Computed values

HSE06 run on Si, H_i–Au_Si pair, charge -1, spin 1/2, about C1 symmetry, nucleus: Si with 3 Si at 2.31 to 2.36 Å, 1 Au at 2.43 Å and 1 H at 2.55 Å, 3.91 Å from the atom with the most spin (remark: the isotropic part lacks core polarization) finished: A_iso(²⁹Si) = -75.6 MHz, A_dip(²⁹Si) (A∥ = A_iso + 2A_dip) = -20.1 MHz
HSE06 run on 4H-SiC (space group P63mc), Ni on Si's site, 4H polytype, charge 0, spin 1, on the hexagonal site of Si, about Cs symmetry, nucleus: Si with 4 C at 1.87 to 1.89 Å, 3.11 Å from the atom with the most spin, mean of 2 alike (remark: the isotropic part lacks core polarization) finished: A_iso(²⁹Si) = -7.93 MHz, A_dip(²⁹Si) (A∥ = A_iso + 2A_dip) = -0.77 MHz
HSE06 run on beta-Si3N4 (space group P63/m), interstitial N, charge -2, spin 1/2, about C1 symmetry, nucleus: Si with 5 N at 1.76 to 1.86 Å, 1.76 Å from the atom with the most spin (remark: this charge is never the stable one; the isotropic part lacks core polarization) finished: A_iso(²⁹Si) = 28.6 MHz, A_dip(²⁹Si) (A∥ = A_iso + 2A_dip) = -0.69 MHz